Computed values

* ordered MnSe0.75Te0.25 (space group Pmm2, orthorhombic), -1.2% strain applied along the [100] axis: r²SCAN net spin moment 0.00 μ_B/atom
* MnFe2Pd3 (space group P2/m, monoclinic): r²SCAN net spin moment 1.90 μ_B/atom
* FePd2Pt (space group Pmmm), +1.6% uniaxial strain along [010], other dimensions held: PBEsol net spin moment 1.00 μ_B/atom
* Pb2NiVO6 (space group C2/m): r²SCAN net spin moment 0.00 μ_B/atom
* VSiC2 (space group P3m1), spins ferromagnetic: PBE net spin moment 0.15 μ_B/atom
* PdFeCo (space group I4mm, tetragonal): PBE net spin moment 1.65 μ_B/atom
* MnFeAsCl (space group P3m1, trigonal), at p = 4 GPa: PBEsol net spin moment 1.22 μ_B/atom
* Co3Pt (space group Pm-3m, cubic), at p = 10 GPa: PBEsol net spin moment 1.35 μ_B/atom
* WTi3O8 (space group C222, orthorhombic), +1.5% biaxial strain parallel to (010): PBEsol net spin moment 0.08 μ_B/atom
* EuB2C (space group Pbam, orthorhombic): PBE+U net spin moment 1.75 μ_B/atom
* vanadium(IV) telluride (VTe2), 2D form: RPBE net spin moment 0.25 μ_B/atom
* NaCoIrO4 (space group P4122, tetragonal): r²SCAN net spin moment 0.40 μ_B/atom
* MnCoNi6 (space group R-3m, rhombohedral): SCAN net spin moment 1.17 μ_B/atom
* FeCoNi2 (space group Pmm2, orthorhombic): optB86b-vdW net spin moment 1.35 μ_B/atom
* orthorhombic monostrontium ruthenate: PBEsol net spin moment 0.38 μ_B/atom; vs measured: saturation moment per atom = 0.28 μB (orthorhombic perovskite)
* Fe5W3 (space group Im-3m, cubic): WC net spin moment 1.08 μ_B/atom